{"formula": "Sn8Fe7", "sg": "P2/m, No. 10", "case": "(001)-oriented surface, terminated by half a layer of Fe, with Sn beneath", "xc": "r2SCAN", "Fe magnetic moment (topmost sites, within atomic spheres) [μB]": 2.96}
{"formula": "La16Ni8O33", "sg": "I-4", "case": "(001) surface, ending in 4 O over 4 La", "xc": "r2SCAN", "E_vac − E_F [eV]": 2.5}